{"formula": "Ga₃AlNAs₃", "sg": "No. 25", "case": "neutral V_As defect (site 2 of 3), 32-atom supercell, elemental reference states", "xc": "HSE06", "remark": "doubtful: it includes the strain energy of another functional's geometry", "defect formation enthalpy ΔHf [eV]": 2.68}
{"formula": "antifluorite potassium hexabromoosmate", "case": "neutral Hᵢ defect, 36-atom supercell, elemental reference states", "xc": "PET-OMat-S (machine-learned potential)", "remark": "doubtful: the cell's symmetry or starting geometry may have kept it from a lower structure", "defect formation enthalpy ΔHf [eV]": 2.31}
{"formula": "AgGeAsO₅", "sg": "No. 15", "case": "neutral Hᵢ defect, 32-atom supercell, elemental reference states", "xc": "PBEsol", "defect formation enthalpy ΔHf [eV]": 0.34}
{"formula": "PdZn5", "sg": "P-62m", "case": "neutral Pd vacancy, 36-atom cell, Pd-rich", "xc": "r2SCAN+SOC", "defect formation enthalpy ΔHf [eV]": 1.94}
{"formula": "Mo₅Ge₃C", "sg": "No. 193", "case": "neutral V_C defect, 36-atom supercell, elemental reference states", "xc": "PBEsol", "defect formation enthalpy ΔHf [eV]": 0.64}
{"formula": "Al2SSe2", "sg": "Imm2", "case": "neutral S vacancy, 45-atom cell, from the pure elements", "xc": "r2SCAN", "defect formation enthalpy ΔHf [eV]": 2.76}
{"formula": "Mg-Y-Rh-Pd compound Mg₃Y₃RhPd₂", "sg": "No. 157", "case": "neutral Mgᵢ defect, 27-atom supercell, elemental reference states", "xc": "HSE06", "remark": "doubtful: it includes the strain energy of another functional's geometry", "defect formation enthalpy ΔHf [eV]": 2.65}
{"formula": "scandium zinc bismuth oxide ScZn₂BiO₆", "sg": "No. 146", "case": "neutral V_O defect (site 2 of 2), 40-atom supercell, elemental reference states", "xc": "vdW-DF-C09", "remark": "doubtful: it includes the strain energy of another functional's geometry", "defect formation enthalpy ΔHf [eV]": 2.65}
{"formula": "Hf-Ta-Nb compound HfTaNb", "sg": "No. 156", "case": "neutral Hf_Nb defect, 27-atom supercell, elemental reference states", "xc": "r2SCAN", "defect formation enthalpy ΔHf [eV]": 0.23}
{"formula": "Sc-Zn-Al compound Sc₄Zn₃Al", "sg": "No. 166", "case": "neutral V_Sc defect (14-fold site), 32-atom supercell, elemental reference states", "xc": "PET-MAD-S 1.6 (machine-learned potential)", "defect formation enthalpy ΔHf [eV]": 2.32}
{"formula": "Sr-Rh-Zn-In compound SrRhZnIn", "sg": "No. 160", "case": "neutral Rh_In defect, 32-atom supercell, elemental reference states", "xc": "PBEsol", "defect formation enthalpy ΔHf [eV]": 0.67}
{"formula": "Al₂B₄N₃P₃", "sg": "No. 21", "case": "neutral V_P defect (next to 4 B), 48-atom supercell, elemental reference states", "xc": "HSE06", "remark": "doubtful: it includes the strain energy of another functional's geometry", "defect formation enthalpy ΔHf [eV]": 2.89}
{"formula": "Ca-Zn-Bi compound Ca₂Zn₂Bi₃", "sg": "No. 2", "case": "neutral V_Bi defect (next to 3 Ca and 4 Zn), 28-atom supercell, elemental reference states", "xc": "HSE06", "remark": "doubtful: it includes the strain energy of another functional's geometry", "defect formation enthalpy ΔHf [eV]": 2.07}
{"formula": "Ca3Mg2Al", "sg": "P2/m", "case": "neutral Mg vacancy (next to 8 Ca and 6 Mg), 48-atom cell, from the pure elements", "xc": "rev-vdW-DF2", "remark": "doubtful: it includes the strain energy of another functional's geometry", "defect formation enthalpy ΔHf [eV]": 0.91}
{"formula": "Pt-Ni-Cu-Al compound PtNiCuAl", "sg": "No. 47", "case": "neutral Hᵢ defect, 32-atom supercell, elemental reference states", "xc": "HSE06", "remark": "doubtful: it includes the strain energy of another functional's geometry", "defect formation enthalpy ΔHf [eV]": 0.14}
{"formula": "barium nickel ruthenium germanide BaNiRuGe₂", "sg": "No. 119", "case": "neutral Ge_Ni defect, 25-atom supercell, elemental reference states", "xc": "r2SCAN", "defect formation enthalpy ΔHf [eV]": 1.82}
{"formula": "Zr-Ir-Co compound ZrIrCo₄", "sg": "No. 216", "case": "neutral Co_Ir defect, 24-atom supercell, elemental reference states", "xc": "SevenNet-0 (machine-learned potential)", "defect formation enthalpy ΔHf [eV]": 1.00}
{"formula": "Pt-Al compound Pt₁₁Al₅", "sg": "No. 10", "case": "neutral V_Pt defect (site 5 of 7), Pt-rich limit, 32-atom supercell", "xc": "r2SCAN", "defect formation enthalpy ΔHf [eV]": 1.80}
{"formula": "Al6N2P3As", "sg": "Cm", "case": "neutral P-on-N antisite (site 2 of 2), 36-atom cell, from the pure elements", "xc": "HSE06", "remark": "doubtful: it includes the strain energy of another functional's geometry", "defect formation enthalpy ΔHf [eV]": 1.01}
{"formula": "Y₈CP₃Se₃", "sg": "No. 166", "case": "neutral Cᵢ defect, 30-atom supercell, elemental reference states", "xc": "SCAN+rVV10", "remark": "doubtful: it includes the strain energy of another functional's geometry", "defect formation enthalpy ΔHf [eV]": -0.45}
{"formula": "Ba2MgZn3Ga4", "sg": "P-4m2", "case": "neutral Ba interstitial, 30-atom cell, from the pure elements", "xc": "HSE06", "remark": "doubtful: it includes the strain energy of another functional's geometry", "defect formation enthalpy ΔHf [eV]": 3.37}
{"formula": "Ni6AlTe2", "sg": "Cm", "case": "neutral Te interstitial, 36-atom cell, from the pure elements", "xc": "r2SCAN", "defect formation enthalpy ΔHf [eV]": 2.72}
{"formula": "Ta₄WC₂N₃", "sg": "No. 156", "case": "neutral V_N defect (site 3 of 3), 40-atom supercell, elemental reference states", "xc": "r2SCAN", "defect formation enthalpy ΔHf [eV]": 4.57}
{"formula": "SnGeSi₂O₈", "sg": "No. 10", "case": "neutral V_O defect (next to 2 Si), 48-atom supercell, elemental reference states", "xc": "r2SCAN+rVV10", "defect formation enthalpy ΔHf [eV]": 4.59}
{"formula": "strontium lanthanum iridium germanide SrLaIr₄Ge₄", "sg": "No. 123", "case": "neutral Ir_Ge defect (site 1 of 2), 30-atom supercell, elemental reference states", "xc": "LDA", "remark": "doubtful: it includes the strain energy of another functional's geometry", "defect formation enthalpy ΔHf [eV]": 1.25}
{"formula": "Hf₄ZrSSe₉", "sg": "No. 156", "case": "neutral Zr_Hf defect (site 3 of 4), 45-atom supercell, elemental reference states", "xc": "r2SCAN+D3(BJ)", "defect formation enthalpy ΔHf [eV]": -0.07}
{"formula": "PbSn2SSe2", "sg": "I4/mmm", "case": "neutral Se vacancy, 30-atom cell, from the pure elements", "xc": "LDA", "remark": "doubtful: it includes the strain energy of another functional's geometry", "defect formation enthalpy ΔHf [eV]": 2.60}
{"formula": "Sn₅Ge₂Si₅", "sg": "No. 156", "case": "neutral V_Si defect (site 3 of 5), 36-atom supercell, elemental reference states", "xc": "PET-OMat-S (machine-learned potential)", "defect formation enthalpy ΔHf [eV]": 1.59}
{"formula": "La-Mn-Ir compound La₂MnIr₃", "sg": "No. 166", "case": "neutral V_Ir defect, 24-atom supercell, elemental reference states", "xc": "r2SCAN+rVV10", "defect formation enthalpy ΔHf [eV]": 2.43}
{"formula": "TiTaNbRu3", "sg": "P4mm", "case": "neutral Nb-on-Ta antisite, 24-atom cell, from the pure elements", "xc": "HSE06", "remark": "doubtful: it includes the strain energy of another functional's geometry", "defect formation enthalpy ΔHf [eV]": 0.41}
{"formula": "palladium iron chloride PdFeCl₄", "sg": "No. 82", "case": "neutral V_Cl defect, 24-atom supercell, elemental reference states", "xc": "HSE06", "remark": "doubtful: it includes the strain energy of another functional's geometry", "defect formation enthalpy ΔHf [eV]": 1.95}
{"formula": "Y-Au-Ga compound Y₃Au₂Ga", "sg": "No. 123", "case": "neutral Ga_Au defect, 24-atom supercell, elemental reference states", "xc": "HSE06", "remark": "doubtful: it includes the strain energy of another functional's geometry", "defect formation enthalpy ΔHf [eV]": 0.49}